MoO2Cl2* + B* → MoO2Cl* + BCl* over Mo(110) at an B precoverage of 23.2 per nm² (1.12 nm² cell) was studied in harmonic transition-state theory on r2SCAN+rVV10//rev-vdW-DF2 (remark: the same calculation in rev-vdW-DF2 missed its lab check on clean surfaces' barriers; the barrier may be far too high, as the path may not begin at the reactant's lowest pose; may be too fast, as any rise to the separated fragments isn't counted), where its log10 of the forward reaction rate per site in s⁻¹ at unit coverages and 200 °C equals -12.2, its log10 of the forward reaction rate per site in s⁻¹ at unit coverages and 300 °C equals -7.6 and its log10 of the forward reaction rate per site in s⁻¹ at unit coverages and 400 °C equals -4.4.

the reaction Ru(EtCp)2* + O* → Ru(EtCp)* + cyclo[C(CH2CH3)(O)CHCHCHCH]* on Ru(10-15) was studied in harmonic transition-state theory on r2SCAN+rVV10//rev-vdW-DF2 (remark: the same calculation in rev-vdW-DF2 missed its lab check on barriers; a much lower path may exist; only an estimate, as no saddle converged), where its log10 of the forward reaction rate per site in s⁻¹ at unit coverages and 200 °C equals -6.2, its log10 of the forward reaction rate per site in s⁻¹ at unit coverages and 300 °C equals -3.0, its log10 of the forward reaction rate per site in s⁻¹ at unit coverages and 400 °C equals -0.8 and its log10 of the reverse rate constant in s⁻¹ at 300 °C, per site at unit coverages equals -9.2.